Computed values

DFT (r2SCAN) predicts that the (210) surface of WFeB (Pnma) (ending in B over W) has a m_loc of the uppermost Fe sites of 2.34 μ_B. r2SCAN+U predicts that the (10-12) surface of Fe2BP3O12 (P63/m) (ending in O over half a plane of O, half a plane of O, half a plane of O, P, P, Fe and 2 O) has a m_loc of the uppermost Fe sites of 3.83 μ_B. DFT (r2SCAN) predicts that Cu2CaO3(110) (Pmmn) (terminated by half a plane of O, with Cu, O and Ca beneath) has a m_loc of the uppermost Cu sites of 0.35 μ_B. r2SCAN+rVV10 predicts that UB4H16(100) (Cmcm) (terminated by 2 H, with H, B, H (out of 3 H) and 2 H beneath) has a m_loc of the uppermost U sites of 1.58 μ_B.